Calculated properties

compound; symmetry; system; method; remark; ²⁹Si A-tensor principal component of least magnitude [MHz]; intermediate-magnitude principal value of the ²⁹Si hyperfine tensor [MHz]; largest-magnitude principal value of the ²⁹Si hyperfine tensor [MHz]
3C-SiC; F-43m; Au on Si's site, 3C polytype, charge 0, spin 3/2, about Td symmetry, nucleus: Si with 4 C at 1.89 Å, 4.36 Å from the atom with the most spin, mean of 6 alike; HSE; the isotropic part lacks core polarization; 0.18; 0.49; 0.55